Q: What does r²SCAN+U give for Li2FeSiO4 (lithium iron orthosilicate) (P21/c)?
A: The E above hull is 0.0 meV atom⁻¹ and the mass per unit volume is 3.22 g/cm^3.

Q: What does r²SCAN+rVV10 give for Fr5O5Pa (C2/m)?
A: The effective electron mass in the b direction is 0.41 m0, the effective mass of electrons at an angle of 9° to the crystallographic c axis is 0.50 m0 and the conduction-band effective mass 9° off the bc-plane normal is 0.58 m0.